First-principles data

| compound | space group | system | method | result |
|---|---|---|---|---|
| Lu8Zr7N6 | R-3m | - | r²SCAN | computed band gap Eg 0.00 eV |
| Y2GaSn(111) surface | P21/m | - | r²SCAN | WF 3.81 eV |
| K2BaO2 | P-3m1 | - | r2SCAN+rVV10 | magnetization M 0.00 μB per atom |
| Sc2HTe | P4/nmm | - | r2SCAN+rVV10 | ρ 4.75 g/cm³; decomposition energy ΔEd (compound minus competing phases) 153 meV atom⁻¹; atomization energy per atom 4.15 eV per atom; density of states at the Fermi energy 0.58 per eV per atom |
| UZrN2 | R-3m | - | r²SCAN | site magnetic moment (max.) 1.64 Bohr magnetons; magnetization 0.46 T; Fermi-level spin polarization magnitude 11 %; ferromagnetic stabilization energy relative to the lowest competing magnetic order 13 meV per magnetic atom |
| Rh2Te2O6(TeO3) | Cc | - | r²SCAN | ΔG(*OH) -0.24 eV; overpotential for water oxidation to O₂ 0.86 V; Gibbs free energy change for converting adsorbed OH to adsorbed O 1.21 eV; abs(ΔG_O* − ΔG_OH* − 1.6 eV) 0.39 eV |
| LiBiZn7Sn3O16 | P2 | - | r²SCAN | ρ 6.56 g/cm³; decomposition energy ΔEd (compound minus competing phases) 13 meV atom⁻¹; atomization energy per atom 4.13 eV per atom |
| SbO2(OH) | P-1 | - | HSE06 | computed minimum direct energy gap 3.73 eV |
| ordered W0.5Mo0.5Se2 | Ama2 | - | r2SCAN+rVV10 | magnetization M 0.00 μB per atom |
| NaGa5S8 | Cmc21 | - | r2SCAN+rVV10 | E_f -0.90 eV per atom |
| Sb3AsS6 | Pmc21 | interstitial H | the study of a defect (r2SCAN+rVV10, against HSE06's band edges) | mid-gap defect formation energy in the most favourable chemical-potential limit 0.35 eV |
| AcAsS(100) surface | P4mm | - | r²SCAN | surface energy γ 0.66 J/m^2 |